DFT results

We ran PBEsol on CaGeTe2 (P4/mmm) (remark: doubtful) and found that its hole effective mass m_h* harmonically averaged over directions is 0.120 m0. When SnClI (Pnma) is calculated with LDA (VWN) (remark: doubtful), the hole effective mass m_h* harmonically averaged over directions is 0.619 m0. We ran TASK on tetragonal MgB₂SiN₄ (I4̄2m) (remark: doubtful) and found that its hole effective mass m_h* harmonically averaged over directions is 1.822 m0. When SrGeH6 (Fm-3m) is calculated with r²SCAN, the hole effective mass m_h* harmonically averaged over directions is 0.920 m0, the VRH shear modulus G is 12.40 GPa, the E_VRH is 32.41 GPa, the c11 is 71.08 GPa and the c12 is 6.29 GPa.